non-crystalline InGaZnO4, O atom (bonded to 2 In and 1 Zn; 3.87 Å from the defect) at an O vacancy (charge 0; the missing O was bonded to 2 Ga and 1 Zn; nearest metals Ga at 1.6 Å, Zn at 1.6 Å, Ga at 1.7 Å, Zn at 3.1 Å and In at 3.3 Å) / DFT (r2SCAN) (remark: such values missed their lab check; a learned potential made the glass) / quadrupole coupling C_Q of ¹⁷O 3.85 MHz / field-gradient asymmetry η 0.38